Calculations on MeSH adsorbed on α-cristobalite SiO2(101) with 2.4 OSiMe3 and 2.4 OH per nm² (undissociated, 0.61 molecules/nm²) with r2SCAN+rVV10 (remark: not checked against measurements; distant slab atoms move, so it may depend on the cell's size; one of several forms of this termination) yield an adsorption energy E<sub>ads</sub> (negative = exothermic) of -0.51 eV.

Calculations on adsorbed cyclo-CH<sub>2</sub>CH<sub>2</sub>CH<sub>2</sub>CH<sub>2</sub>CH<sub>2</sub> on the (110) surface of tungsten with r2SCAN+rVV10//rev-vdW-DF2 (remark: the same calculation in rev-vdW-DF2 missed its lab check) yield an E<sub>ads</sub> (negative if bound) of -0.69 eV and a formation energy ΔE<sub>f</sub> with respect to gaseous CH<sub>4</sub> and H<sub>2</sub> of 3.24 eV.

With r2SCAN+rVV10, we obtain for octafluorocyclobutane adsorbed on bare bixbyite Y2O3(111) (undissociated, 0.52 molecules/nm²) (remark: not checked against measurements) an adsorption energy E<sub>ads</sub> (negative = exothermic) of -0.70 eV.

Calculations on HBr adsorbed on Si(100)-(2×1) with one OH and one H per dimer, all OH on the same side of the row (undissociated, 0.85 molecules/nm²) with RPA+rSE@PBEsol//r2SCAN+rVV10 (remark: not checked against measurements; at best metastable, as a reacted form is lower in r2SCAN+rVV10) yield an adsorption energy E<sub>ads</sub> (negative = exothermic) of -0.40 eV.

Calculations on F atom adsorbed on the clean Mo(110) surface (coverage of 0.89 × 10¹⁴ cm⁻²) with r2SCAN+rVV10 (remark: this method missed its lab check) yield an adsorption energy E<sub>ads</sub> (negative = exothermic) of -5.15 eV and an adsorption energy with respect to 1/2 F<sub>2</sub>(g) of -4.29 eV.

Calculations on trimethyl gallium adsorbed on the bare (111) facet of Cu<sub>2</sub>O (undissociated, 0.81 molecules/nm²) with ωB97M-V//r2SCAN+rVV10 (remark: not checked against measurements; partly dissociated, with a bond stretched by over 18%; at best metastable, as a reacted form is lower in r2SCAN+rVV10) yield an adsorption energy E<sub>ads</sub> (negative = exothermic) of -1.88 eV.

Calculations on Ni(iPr-dad)2 adsorbed on Ni(111) (iPr-dad: 1,4-diisopropyl-1,4-diazabutadiene) with optB88-vdW//rev-vdW-DF2 (remark: the same calculation in rev-vdW-DF2 missed its lab check) yield an E<sub>ads</sub> (negative if bound) of -2.26 eV and a formation energy ΔE<sub>f</sub> with respect to solid nickel and gaseous CH<sub>4</sub>, NH<sub>3</sub> and H<sub>2</sub> of 13.15 eV.

Calculations on BH2OC(CH3)(CHC(CH3)(O)) adsorbed on Ir(111) with r2SCAN+rVV10//rev-vdW-DF2 (remark: the same calculation in rev-vdW-DF2 missed its lab check; some starts fell apart, so it may be short-lived) yield an E<sub>ads</sub> (negative if bound) of -2.70 eV and an E<sub>f</sub> (vs. BH<sub>3</sub>(g), H<sub>2</sub>O(g), CH<sub>4</sub>(g), H<sub>2</sub>(g)) of 1.56 eV.

Calculations on EtSH adsorbed on hydroxylated anatase TiO2(001), with 4.7 terminal OH per nm² (undissociated, 0.78 molecules/nm²) with HSE06-D3//r2SCAN+rVV10 (remark: not checked against measurements; the real surface's reconstruction is left out) yield an adsorption energy E<sub>ads</sub> (negative = exothermic) of -0.75 eV.

Calculations on Al(acac)(CH3)2 on the Rh(111) surface (acac: acetylacetonate) with r2SCAN+rVV10//rev-vdW-DF2 (remark: the same calculation in rev-vdW-DF2 missed its lab check; a bond is so stretched that an adsorbate may be little more than its pieces; some starts fell apart, so it may be short-lived; the slab's lower magnetic state isn't used) yield an E<sub>ads</sub> (negative if bound) of -2.80 eV and a formation energy ΔE<sub>f</sub> with respect to solid aluminum and gaseous CH<sub>4</sub>, H<sub>2</sub>O and H<sub>2</sub> of 2.58 eV.

With RPA@PBEsol//r2SCAN+rVV10, we obtain for SiH<sub>4</sub> on the bare (001) surface of TiSi<sub>2</sub> in the C54 structure (undissociated, 0.64 molecules/nm²) (remark: not checked against measurements; the thin slab distorts; the surface is metastable, as it has a lower form) an adsorption energy E<sub>ads</sub> (negative = exothermic) of -0.58 eV.

With rev-vdW-DF2//r2SCAN+rVV10, we obtain for SiCl<sub>4</sub> adsorbed on Ge(100)-(2×1) with one OH and one H per dimer, all OH on the same side of the row (undissociated, 0.78 molecules/nm²) (remark: not checked against measurements; at best metastable, as a reacted form is lower in r2SCAN+rVV10) an adsorption energy E<sub>ads</sub> (negative = exothermic) of -0.49 eV.